DFT results

Compound, Space group, System, Method, Remark, Result
Ga3Al5P2As6, R3m, "neutral As vacancy (site 3 of 6), 48-atom cell, from the pure elements", r2SCAN+D3(BJ)-ATM, -, formation energy E_f 3.92 eV
Nb2SSe3, P-6m2, "neutral S monovacancy, 36-atom cell", HSEsol, -, density of states within about 0.4 eV of the Fermi energy 0.531 states/eV per atom
CaAu4Al8Si, P4mm, "Ag substituting for Au (site 4 of 4), 1 in 8", PBEsol, doubtful, density of states within about 0.4 eV of the Fermi energy 0.276 states/eV per atom
CrMn2Si, Fm-3m, "Co substituting for Mn, 1 in 16", r²SCAN, -, substitutional energy -0.24 eV
SrZn2, -, "slab cut parallel to the (10-11) plane, about 14 Å thick", HISS, -, calculated energy band gap 0.00 eV
Ta2W, I4/mmm, "(001)-oriented surface, 4.9 Å film", PBEsol, doubtful, density of states within about 0.2 eV of the Fermi energy 0.749 states/eV per atom
ZrMo2Se4Te2, Cm, -, vdW-DF3-opt1, doubtful: it includes the strain energy of another functional's geometry, ΔEf -0.65 eV/atom
HgFeC4N4S4, I-4, "neutral H interstitial defect, 28-atom cell, from the pure elements", PBEsol, -, formation energy E_f 0.37 eV
LaPd8Ni4, I4/mmm, "neutral Ni monovacancy, 26-atom cell", r²SCAN, -, mean outward relaxation of the nearest neighbours around the defect -0.012 Å; largest host-atom relaxation distance 0.115 Å
InAsS3, -, sheet, LDA, -, electron affinity 5.06 eV
Pt2Ni3Al5, P4/mmm, -, PBEsol+DMFT, -, maximum long-time d-shell magnetic moment in the paramagnetic phase 0.043 μB; max. d-shell μ_inst 0.929 μB; quasiparticle mass enhancement 1.090
ZnMoN2, P63mc, "(11-20)-oriented surface, 4.3 Å film", r²SCAN, -, electron affinity 4.62 eV
Ga2SeTe2, Cm, "Sb substituting for Te, 1 in 14", r²SCAN, -, substitutional energy 1.31 eV
Ca2SnS4, Pbam, "(100)-oriented surface, 14.1 Å film", r2SCAN+D3(BJ), -, "calculated direct gap Eg,dir 1.169 eV"
Cd4S3Te, Cm, "Cl substituting for Te, 1 in 4", r2SCAN+rVV10+SOC, doubtful: it includes the strain energy of another functional's geometry, substitutional energy -0.17 eV
NaAlSi, P4/nmm, "Ge substituting for Si, 1 in 8", LAK, doubtful: it includes the strain energy of another functional's geometry, substitutional energy -0.23 eV
Nb3Se2, I4/mmm, "freestanding sheet, 1 layer", r2SCAN+D3(BJ), doubtful, vacuum work function 4.00 eV
BaCu3O4, Cmmm, "Lu substituting for Ba, 1 in 4", r2SCAN+D3(BJ), "doubtful: the moment doesn't fit the electron count, so bands are partly filled on this k-mesh", total magnetization of the cell 3.902 μB; largest local magnetic moment (spin contribution) 0.558 μB
SbAsSe4, Cm, -, HSE06+D3(BJ), -, calculated energy band gap 1.15 eV
InNbO4, P2/c, "Cr substituting for In, 1 in 4", HSE06, -, cell parameter a 4.773 Å; unit-cell edge length b 5.728 Å; lattice constant c 5.109 Å; average distance from the dopant site to its 6 nearest neighbors 2.032 Å; relative change in mean atomic volume -3.079 %
TiNb4Mo5, P4/mmm, "(101) surface, 12.5 Å film", PBEsol, -, surface formation energy 3.14 J/m2
TiNi2Ga, P4/mmm, -, PBEsol, -, density of states within about 0.4 eV of the Fermi energy 0.796 states/eV per atom
TiPt2Cu, I4/mmm, -, TASK, -, density of states within about 0.2 eV of the Fermi energy 0.404 states/eV per atom; mean carrier speed at the Fermi energy 5.285 10⁵ m/s
Zn2TiO4, P4322, "P substituting for Zn (4-fold site), 1 in 8", GW (G₀W₀@r2SCAN), -, calculated ε(lowest unoccupied) − ε(highest occupied) 1.522 eV
Zr5Pb3, P63/mcm, "Hf substituting for Zr (8-fold site), 1 in 20", r²SCAN, -, density of states within about 0.4 eV of the Fermi energy 0.641 states/eV per atom
TiWN2, P3m1, "O substituting for N (next to 1 Ti and 3 W), 6.25% O", r²SCAN, -, cell parameter a 3.070 Å; lattice constant c 11.72 Å; average distance from the dopant site to its 4 nearest neighbors 2.147 Å; relative change in mean atomic volume 0.116 %
TlCdBr3, Pnma, "(010)-oriented surface, 6.1 Å film", HISS, -, VBM depth below vacuum 7.68 eV
Ca4SnP, P4/mmm, "(101)-oriented surface, 4.1 Å film", r²SCAN, -, surface formation energy 0.54 J/m2
CaIrO3, R-3, "(0001)-oriented surface, 14.5 Å film", PBEsol, -, surface formation energy 0.67 J/m2
InGaAl3N5, Cm, "Ge substituting for Al (site 2 of 3), 1 in 9", HSE06, doubtful: it includes the strain energy of another functional's geometry, substitutional energy 4.24 eV
K2PbSeTe, P21/m, "neutral Pb monovacancy, 40-atom cell", r2SCAN+rVV10, "doubtful: the moment doesn't fit the electron count, so bands are partly filled on this k-mesh", total magnetization of the cell 1 μB; largest local magnetic moment (spin contribution) 0.658 μB
NiAs-type TiS, -, "N substituting for S, 1 in 18", r²SCAN, -, cell parameter a 3.261 Å; lattice constant c 6.345 Å; average distance from the dopant site to its 6 nearest neighbors 2.236 Å; relative change in mean atomic volume -1.442 %